gaseous GaCl2(OiPr), name: dichloro(isopropoxo)gallium / ωB97M-V//ωB97X-D3(BJ) (remark: not checked against measurements) / vertical ionization energy: 10.43 eV / VEA: 0.05 eV / adiabatic electron affinity (AEA): 1.52 eV / anion VDE: 3.00 eV
non-crystalline InGaZnO4, In atom (bonded to 6 O; 2.94 Å from the defect) at interstitial H (charge -1; as H on metal; nearest metals Ga at 1.8 Å, In at 2.0 Å, Ga at 2.9 Å, In at 2.9 Å and In at 3.0 Å) / r2SCAN meta-GGA (remark: not checked against measurements; a learned potential made the glass; usually not the lowest form at this charge; without the cell's charged background, about 0.2 eV higher per unit of positive charge; with the core hole its sign may differ) / In 1s binding energy shift without final-state effects, relative to the In average in the defect-free film: 0.10 eV / initial-state ΔBE(In 1s) vs. the same atom without the defect: -0.01 eV
isolated neutral Be–Ta diatomic system, lowest state found, impact parameter b = 0, vs. E_cm / scalar-relativistic ωB97M-V (remark: not checked against measurements) / distance of closest approach at 300 eV: 0.577 Å / distance of closest approach at 1000 eV: 0.3848 Å / distance of closest approach at 3000 eV: 0.2461 Å
Si(111) slab with a single H atom adsorbed on every top-layer atom, band of the bend of SiH bonded to three Si (8 modes per cell) at the reacting site before the step Si-H* + MoO2Cl2 → Si-MoO2Cl* + HCl, cell area 1.2 nm² / rev-vdW-DF2 / ω_harm (intensity-weighted mean): 601 cm-1